Compound & Symmetry & Functional & Remark & Mg$_{4}$Rh$_{2}$IrAu–Mg$_{4}$Ru$_{2}$IrAu mixing energy (R$\bar{3}$m endmembers as reference) [meV/atom] \\
\hline
Mg$_{4}$RuRhIrAu & P2/m, #10 & mBEEF & doubtful: it includes the strain energy of another functional's geometry & 3.029 \\